Computed values

At the BEEF-vdW level, the $\mathrm{Si_{Pb}}$ defect in β-lead(IV) oxide in No. 136 (1 of 8 replaced) shows a computed electronic gap between occupied and empty levels of 0.000 eV.
At the r2SCAN+rVV10+SOC level, the $\mathrm{Ga_{Sb}}^{×}$ defect (next to 4 Ga) in InGa$_3$Sb$_4$ (indium gallium antimonide) in No. 25 (periodic cell with 32 atoms) shows a computed electronic gap between occupied and empty levels of 0.000 eV.
At the HSE06 level, the $\mathrm{Co_{Al}}$ defect (site 2 of 2) in Sc$_3$In$_3$Al$_2$N$_8$ (scandium indium aluminum nitride) in No. 156 (1 of 4 replaced) shows a computed electronic gap between occupied and empty levels of 2.405 eV, a total magnetic moment per cell of 4 μB and a maximum site-projected spin moment of 2.926 μB.
According to r2SCAN, the $\mathrm{Sc_{i}}^{×}$ defect in Sc$_7$NiCl$_{12}$ (scandium nickel chloride) in No. 148 (periodic cell with 40 atoms) has a computed electronic gap between occupied and empty levels of 0.062 eV.
According to HSE06, the $\mathrm{Al_{Fe}}$ defect in BaLa$_2$FeS$_5$ (barium lanthanum iron sulfide) in No. 140 (1 of 4 replaced) has a computed electronic gap between occupied and empty levels of 0.069 eV, a total magnetic moment per cell of 11 μB and a maximum site-projected spin moment of 3.395 μB.
At the r2SCAN+D3(BJ) level, Si substituting for As in H2InAsO5 in P-1 (1 in 4) shows a computed electronic gap between occupied and empty levels of 0.966 eV.
According to rev-vdW-DF2, the $\mathrm{Te_{W}}^{×}$ defect (next to 6 Te) in MoWSeTe$_3$ in No. 25 (periodic cell with 24 atoms) has a computed electronic gap between occupied and empty levels of 0.000 eV.
At the r2SCAN level, the $\mathrm{V_{Sb}}^{×}$ defect (site 4 of 6) in Al$_3$Ga$_5$As$_2$Sb$_6$ in No. 6 (periodic cell with 32 atoms) shows a computed electronic gap between occupied and empty levels of 0.000 eV.
At the HSE06 level, Ga incorporated on the Mn sublattice in Mn2K2RbF7 in I4/mmm (1-in-4 replacement) (remark: not the ground state) shows a computed electronic gap between occupied and empty levels of 1.326 eV, a total magnetic moment per cell of 14 μB and a maximum site-projected spin moment of 4.646 μB.
At the HSE06 level, the $\mathrm{Au_{Pb}}$ defect (site 2 of 2) in PZT 50/50 in No. 160 (1 of 8 replaced) shows a computed electronic gap between occupied and empty levels of 1.807 eV, a total magnetic moment per cell of 1 μB and a maximum site-projected spin moment of 0.421 μB.
At the PBEsol+D3(BJ) level, Te substituting for Se (next to 3 Cd and 1 Hg) in Cd2Hg2SSe3 in R3m (1 in 12) shows a computed electronic gap between occupied and empty levels of 0.000 eV.
According to PBEsol, the $\mathrm{Si_{O}}$ defect in quicklime (1 of 16 replaced) has a computed electronic gap between occupied and empty levels of 0.000 eV.
At the HSEsol level, the $\mathrm{Ta_{Lu}}$ defect in scheelite-type lutetium orthovanadate in No. 88 (1 of 4 replaced) shows a computed electronic gap between occupied and empty levels of 1.907 eV, a total magnetic moment per cell of 2 μB and a maximum site-projected spin moment of 0.718 μB.
According to PBE0, the $\mathrm{Te_{Br}}$ defect in RbBrCl$_2$ in No. 166 (1 of 12 replaced) has a computed electronic gap between occupied and empty levels of 1.922 eV, a total magnetic moment per cell of 1 μB and a maximum site-projected spin moment of 0.586 μB.
At the HSE06+D3(BJ) level, the $\mathrm{Sn_{Sb}}$ defect (site 4 of 4) in Sb$_4$Te$_3$ in No. 12 (1 of 24 replaced) shows a computed electronic gap between occupied and empty levels of 0.000 eV.
At the HSE06 level, Cu substituting for Hg in BaPbHgO2Br2 in Cm (1 in 4) shows a computed electronic gap between occupied and empty levels of 2.131 eV, a total magnetic moment per cell of 1 μB and a maximum site-projected spin moment of 0.679 μB.
According to HSE06, the $\mathrm{C_{i}}^{×}$ defect in Ba$_3$Rh$_2$BiO$_9$ (barium rhodium bismuth oxide) in No. 164 (periodic cell with 30 atoms) has a computed electronic gap between occupied and empty levels of 0.000 eV.
According to HSE06, a neutral O vacancy (site 2 of 3) in BaUO4 in Pbcm (24-atom cell) has a computed electronic gap between occupied and empty levels of 1.540 eV, a total magnetic moment per cell of 2 μB and a maximum site-projected spin moment of 0.922 μB.
According to HSE06, Ni substituting for Al in CuAlTe2 in I-42d (25% Ni) has a computed electronic gap between occupied and empty levels of 0.000 eV.
According to HSE12s, the $\mathrm{V_{In}}^{×}$ defect in Gd-Cu-In compound GdCu$_4$In in No. 216 (periodic cell with 24 atoms) has a computed electronic gap between occupied and empty levels of 0.000 eV and a maximum site-projected spin moment of 6.961 μB.
At the HSE06 level, the $\mathrm{Sn_{i}}^{×}$ defect in SnSi$_{13}$ (tin silicide) in No. 44 (periodic cell with 28 atoms) shows a computed electronic gap between occupied and empty levels of 0.000 eV.
At the LDA level, the $\mathrm{Pb_{I}}^{×}$ defect (site 1 of 3) in Pb$_4$AsI$_5$ in No. 2 (periodic cell with 30 atoms) shows a computed electronic gap between occupied and empty levels of 0.000 eV.
According to LDA, the $\mathrm{Ge_{Ga}}$ defect (site 2 of 5) in Ga$_5$In$_3$P$_7$As in No. 8 (1 of 10 replaced) has a computed electronic gap between occupied and empty levels of 0.000 eV.
At the LC-ωPBE level, the $\mathrm{Sb_{Se}}$ defect (site 2 of 5) in Zn$_2$Cd$_6$Se$_5$Te$_3$ in No. 156 (1 of 15 replaced) shows a computed electronic gap between occupied and empty levels of 0.000 eV.